4H-silicon carbide, Ag_Si center, 4H crystal, h site of the Si sublattice, uncharged defects, spin 2S = 3, n_def = 1×10²⁰ cm⁻³, mean over all directions by r2SCAN + T-matrix and Boltzmann transport (remark: this method missed its lab check; leaves out scattering by the defect's spin or reorientation) → κ_lat at 300 K with the defects modeled as pure mass disorder 178 W/(m K), phonon thermal conductivity at 300 K with defect-induced force-constant changes but no mass difference 236 W/(m K)